First-principles data

Ti2SeS in P-6m2 by PET-OMat-S (machine-learned potential) -> volume per atom 16.0 Å³/atom
NiSi2(111) slab in Fm-3m, film 6.2 angstroms in thickness by LDA -> density of states within about 0.2 eV of the Fermi energy 0.438 states/eV per atom
MgMnZn2Cl8, Cu substituting for Zn in a sheet, 1 in 6 by PBE (remark: doubtful: the moment doesn't fit the electron count, so bands are partly filled on this k-mesh) -> M_tot per cell 15.43 μ_B, highest spin magnetic moment among all atomic sites 4.290 μ_B
Ruddlesden–Popper Cs2CdCl4 in I4/mmm, (100) surface, 5.4 Å film by PBE -> electron affinity 2.59 eV